c-BN, H in an interstitial position ($\mathrm{H_{i}}$), charge 0, spin 1/2, about C3v symmetry, nucleus: B with 4 N at 1.54 to 1.57 Å, 2.23 Å from the atom with the most spin, mean of 3 alike / hybrid DFT (HSE06) (remark: in a test radical the isotropic part was over 25% off the all-electron value) / principal ¹¹B hyperfine value (smallest in size) 12.6 MHz / principal ¹¹B hyperfine value (middle in size) 15.1 MHz / principal ¹¹B hyperfine value (largest in size) 16.1 MHz / core-polarization part of the isotropic ¹¹B hyperfine coupling -0.11 MHz